Computed values

Within sX-LDA, AgCo4MnSe8 in F-43m is found to have a calculated band gap of 0.00 eV.
K4Ag3AuZr2S8 in C2 (-0.8% uniaxial strain along [001]) was studied in r2SCAN meta-GGA, where its calculated band gap equals 2.06 eV.
Sr4In2Cu6Sn3Ge5 in Fmm2 was studied in GGA-PBEsol, where its calculated band gap equals 0.00 eV.
RhCoZnAl in F-43m was studied in r2SCAN meta-GGA, where its calculated band gap equals 0.00 eV.